Computed values

Within r2SCAN meta-GGA, CaIn2Zn2 (space group No. 69) is found to have a lattice constant a of 6.210 Å, a lattice constant b of 6.197 Å, a lattice constant c of 11.62 Å, a density of 5.950 g/cm³, a mean distance to the nearest neighbour of 2.733 Å and a mean distance from In to its 8 nearest neighbours of 2.941 Å.